DFT results

(10-10)-oriented hexagonal CaHgSb surface (P-62m, hexagonal), 13.8 Å film; PBEsol; surface energy 0.36 J/m²
AlIn4As3Sb2 (Cm); PBE+D3(BJ) (remark: doubtful: it includes the strain energy of another functional's geometry); energy of mixing from In5As3Sb2 and Al5As3Sb2 in the Cm structure 5.704 meV/atom
monoclinic Mg3ZnO4 (C2/m, monoclinic), neutral Zn-on-Mg antisite defect (Zn_Mg) (site 1 of 2), 32-atom cell; PBE+D3; computed widest gap near the Fermi level 3.077 eV; computed gap between filled and empty levels 3.077 eV
monoclinic Cd4ZnSe4Te (Cm, monoclinic), neutral vacant Cd site (Va_Cd) (site 1 of 4), 30-atom cell, from the pure elements; PET-OMat-S+D3(BJ) (machine-learned potential); defect formation energy 1.73 eV